GLLB-SC gives SnCdO2 (space group No. 39) (lattice parameters set to SnGeO2 values) a hole effective mass (harmonic mean over directions) of 1.052 m_0.

SevenNet-0 (machine-learned potential) predicts that ScCu2InO4 (space group No. 10) (+1% biaxial strain parallel to (001)) has a V/N of 14 Å³/atom.

LDA predicts that MnGaSe2Cl (space group P2/m) (remark: not the ground state) has a heat of formation of -0.3 eV/atom.

PBE predicts that LiPF6 (space group No. 148) (+3% biaxial strain parallel to (0001)) has a static dielectric constant κ of 7.

r2SCAN+D3(BJ) gives WMoSe2Te2 (space group P-6m2) (-0.5% biaxial strain in the (0001) plane) an energy relative to the unstrained structure of 0.761 meV/atom and a mean in-plane stress σ_∥ (positive = tensile) of -0.981 GPa.

MACE-MPA-0 (machine-learned potential) gives Th3Tl5 (space group No. 63) (+0.5% biaxial strain parallel to (001)) an energy relative to the unstrained structure of 0.442 meV/atom and a mean in-plane stress σ_∥ (positive = tensile) of 0.486 GPa.

LDA gives ZnTiWO6 (space group Cm) (-1% uniaxial strain along [100]) a longest O–neighbour distance in the first coordination sphere of 2.148 angstrom and an average lateral strain of 0.316 %.

HSE06@PBE predicts that RbAgCl2 (space group No. 123) has a theoretical smallest valence-to-conduction band gap at the same k-point of 3.784 eV.

PBEsol gives BaPbTi2O6 (space group No. 25) a theoretical smallest valence-to-conduction band gap at the same k-point of 1.934 eV.

HSEsol predicts that ordered In0.5Ga0.5Se (space group No. 160) has a theoretical bandgap of 1.0 eV.

MACE-MPA-0 (machine-learned potential) predicts that HfV2Si3C6 (space group No. 157) has a lowest optical-branch frequency at the BZ center (negative for an imaginary mode) of 100.2 1/cm.

revPBE predicts that Ta2VMn (space group No. 10) (+2% biaxial strain in (001), no Poisson relaxation) has a DOS within ~0.2 eV of E_F of 1.037 states/eV per atom and an average Fermi velocity of 3.543 10⁵ m/s.

PET-MAD-S 1.6 (machine-learned potential) predicts that Sr4CuCoN4 (space group C2/m) (+1% biaxial strain in the (001) plane) has an energy relative to the unstrained structure of 1.498 meV/atom and a mean in-plane stress σ_∥ (positive = tensile) of 1.304 GPa.

PBE0@PBE gives Li2GaAlO4 (space group No. 12) (-1% biaxial strain parallel to (001)) a theoretical bandgap of 7.1 eV.

LDA predicts that a 2D slab of BiSbSTe2 has a unit-cell edge length a of 4.123 angstrom, an average distance from each atom to its closest neighbor of 2.887 angstrom and a thickness excluding van der Waals radii of 7.135 angstrom.

PBEsol gives Hf3Si3N8 (space group No. 146) a crystallographic density D_x of 7.518 g/cm3, an average distance from each atom to its closest neighbor of 1.805 angstrom, a unit-cell edge length a of 9.154 angstrom, a unit-cell edge length c of 6.682 angstrom and a mean Hf-site bond distance (CN = 4) of 2.088 angstrom.